Simulation summary

With HSE, we obtain for Nb3B4 (Immm) (+1% biaxial strain in the (100) plane) a density of states within about 0.2 eV of the Fermi energy of 0.262 states/eV per atom, a strain energy Es of 4.147 meV atom⁻¹ and a mean in-plane stress σ∥ (positive = tensile) of 6.312 GPa.

With LDA, we obtain for ordered Hf₀.₂Ti₀.₈C (No. 166) a density of states within about 0.2 eV of the Fermi energy of 0.154 states/eV per atom.

Calculations on Ag₇Pt₃ (No. 12) ((001) in-plane biaxial strain of +1.5%) with r2SCAN+SOC yield a density of states within about 0.2 eV of the Fermi energy of 0.334 states/eV per atom.

With rMS-RPBEl, we obtain for Ti6MoFe (I4/mmm) a density of states within about 0.2 eV of the Fermi energy of 1.242 states/eV per atom.

Calculations on MgYIr4 (F-43m) with SCAN+rVV10 yield a density of states within about 0.2 eV of the Fermi energy of 0.893 states/eV per atom.

Calculations on NiPtFe₃Cu (No. 25) (at 2.5 gigapascals) with GAM yield a density of states within about 0.2 eV of the Fermi energy of 0.636 states/eV per atom, a DOS spin polarization near EF of -55.03 % and a largest single-site spin moment (m_max) of 2.910 μ_B.

Calculations on CoPdSr₂Si₂ (No. 115) with MS-PBEl yield a density of states within about 0.2 eV of the Fermi energy of 0.549 states/eV per atom, a DOS spin polarization near EF of 8.78 % and a largest single-site spin moment (m_max) of 1.100 μ_B.

Calculations on CuCd₇ (No. 65) with AM05 yield a density of states within about 0.2 eV of the Fermi energy of 0.285 states/eV per atom.

With GGA-PBEsol, we obtain for NbCo3Ti2 (P4/mmm) a density of states within about 0.2 eV of the Fermi energy of 0.871 states/eV per atom.

With r2SCAN+SOC, we obtain for TaYGe (No. 129) (remark: doubtful: the average over energy may be far from the value at the Fermi level itself, and can even change the other way) a density of states within about 0.2 eV of the Fermi energy of 0.929 states/eV per atom.

With OFR2, we obtain for Al₂Cr₃MoC₂ (No. 156) ((101̄0) in-plane biaxial strain of +1%) a density of states within about 0.2 eV of the Fermi energy of 0.764 states/eV per atom.

Calculations on NbSrF₆ (No. 225) with MS2 yield a density of states within about 0.2 eV of the Fermi energy of 1.817 states/eV per atom.

Calculations on AlNi₆Te₂ (No. 107) (uniaxially strained by +3% along [001], zero transverse strain) with r²SCAN yield a density of states within about 0.2 eV of the Fermi energy of 0.582 states/eV per atom, a strain energy Es of 5.657 meV atom⁻¹ and an axial stress under uniaxial loading (tensile positive) of 4.308 GPa.

Calculations on CuRu₂Ti₃ (No. 123) (uniaxially strained by +2.4% along [001], zero transverse strain) with GGA-PBEsol yield a density of states within about 0.2 eV of the Fermi energy of 0.706 states/eV per atom, a strain energy Es of 5.637 meV atom⁻¹ and an axial stress under uniaxial loading (tensile positive) of 5.666 GPa.

With vdW-DF-cx, we obtain for Cr₃MoNbC₂ (No. 8) (ε_[001] = +2%, uniaxial) (remark: doubtful: the average over energy may be far from the value at the Fermi level itself, and can even change the other way) a density of states within about 0.2 eV of the Fermi energy of 0.662 states/eV per atom.

Calculations on CrCaO₂ (No. 123) with r2SCAN-L (remark: not the ground state) yield a density of states within about 0.2 eV of the Fermi energy of 0.521 states/eV per atom, an average electron speed at the Fermi level of 2.513 10⁵ m/s, a DOS spin polarization near EF of 74.96 % and a largest single-site spin moment (m_max) of 2.707 μ_B.